[r2SCAN+rVV10] C19H15N3O3 in P-1: average volume per atom = 9.3 A^3/atom
[r2SCAN+rVV10] HfSnSe3 in Pnma, 119Sn Mössbauer spectroscopy: Sn isomer shift δ (vs. CaSnO3 or SnO2) = 3.37 mm/s, quadrupole splitting (QS) at the Sn site = 0.93 mm/s, EFG V_zz (Sn) = -10.7 ×10²¹ V/m², quadrupole asymmetry parameter for tin = 0.53
[hybrid DFT (HSE06)] CsTlMoBr6 in P-31c: largest magnitude of the magnetisation integrated over one Mo-centred atomic sphere = 2.11 μ_B, largest magnitude of the magnetisation integrated over one Tl-centred atomic sphere = 0.22 μ_B
[DFT (r2SCAN)] LaGa4Al in Cmcm: shortest Ga–Ga distance = 2.54 Å, d_NN(Ga–Al) = 2.59 Å, d_NN(La–Ga) = 3.03 Å
[DFT (r2SCAN)] Mg6RhAu5 in Cmmm: elastic stiffness C44 = 58.2 GPa, elastic stiffness C55 = 60.5 GPa, elastic stiffness C66 = 7.0 GPa
[DFT (r2SCAN)] ErNiAl in P-62m: mean Bader atomic volume of erbium = 15.8 Å³, mean Bader atomic volume of nickel = 22.7 Å³, mean Bader atomic volume of aluminum = 13.8 Å³
[DFT (r2SCAN)] La3Au2Zn9 in Immm: 3d-projected electron count per Zn site in the occupied bands = 10, mean energy of the filled zinc 3d states measured from the Fermi level = -7.47 eV
[DFT (r2SCAN)] Sc3Ge2 in R-3: average Bader charge of Sc = 1.44 e, average Bader charge of Ge = -2.15 e
[DFT (r2SCAN)] Sc5RhAg4 in P4/mmm: elastic stiffness C11 = 123 GPa, elastic stiffness C12 = 89.9 GPa, elastic stiffness C13 = 82.7 GPa, elastic stiffness C33 = 126 GPa, elastic stiffness C44 = 45.5 GPa, elastic stiffness C66 = 42.0 GPa
[DFT (r2SCAN)] HfZrCuZn in P4mm: magnetic polarization J = 0.14 T, spin polarization P at the Fermi energy = -43 %
[DFT (r2SCAN)] Mg6Rh5Ga in Immm: B_0 = 116 GPa
[r2SCAN + SOC] C12H8N2O7S in Cc: valence-band spin splitting Δ_v = 0.00 meV, SOC-induced conduction-band spin splitting = 0.00 meV
[DFT (r2SCAN)] CaNb3O6 in Immm: mean Bader atomic volume of calcium = 11.2 Å³, mean Bader atomic volume of niobium = 12.2 Å³, mean Bader atomic volume of oxygen = 12.4 Å³
[DFT (r2SCAN)] MnNi7 in Fm-3m: 450 nm reflectance = 59 %, 550 nm reflectance = 62 %, 633 nm reflectance = 63 %, 650 nm reflectance = 65 %
[DFT (r2SCAN)] La2Co3Si in R-3m: La 5d projected DOS at the Fermi level (states/eV per La atom) = 0.38, La 4f projected DOS at the Fermi level (states/eV per La atom) = 0.081, Co 3d projected DOS at the Fermi level (states/eV per Co atom) = 0.56, Si 3p projected DOS at the Fermi level (states/eV per Si atom) = 0.20
[hybrid DFT (HSE06)] Ca2MnWO6 in R3: calculated smallest valence-to-conduction band separation at the same k-point = 3.34 eV, bandgap calculated with spin–orbit coupling (SOC) = 3.17 eV
[DFT (r2SCAN)] Ti3Nb2In2 in C2/m: average Bader charge of Ti = 0.86 e, average Bader charge of Nb = -0.28 e, average Bader charge of In = -1.01 e
[r2SCAN shifted to the HSE06 gap] Ag2ZnF5 in Cc: long-wavelength limit of the optical refractive index n_∞ = 2.90, ε_∞ = 8.40, index of refraction at 589 nm = 1.57, Δn (long-wavelength limit) = 1.490, birefringence at 589 nm = 0.593, direct optical absorption onset E_onset at 1 μm⁻¹ = 0.82 eV
[DFT (r2SCAN)] Y2PdSi2 in C2/m: shortest Si–Si distance = 2.47 Å, d_NN(Pd–Si) = 2.49 Å, d_NN(Y–Si) = 2.95 Å
[DFT (r2SCAN)] YHf2Zr3N6 in C2/m: mean Bader atomic volume of yttrium = 12.0 Å³, mean Bader atomic volume of hafnium = 11.1 Å³, mean Bader atomic volume of zirconium = 11.8 Å³, mean Bader atomic volume of nitrogen = 12.9 Å³
[DFT (r2SCAN)] RbClF2 in P6_3/mmc: average volume per atom = 25.9 A^3/atom
[r2SCAN+rVV10] C12H17N3O2S in Pc: effective mass of electrons = 4.20 m0
[DFT (r2SCAN)] MoCo2Zn in P4/mmm: unscreened free-electron (Drude) plasma energy = 4.99 eV, smallest eigenvalue of the unscreened plasma frequency tensor = 3.88 eV, ħω of the lowest plasmon = 13.55 eV, α_s (opaque sample) = 40 %, visible light transmittance of a 10 nm film = 17 %, hyperbolic bandwidth = 0.00 eV
[DFT (r2SCAN)] UHg2 in P6/mmm: Im ε_inter at ħω = 3 eV = 15, Im ε_inter at ħω = 5 eV = 5.8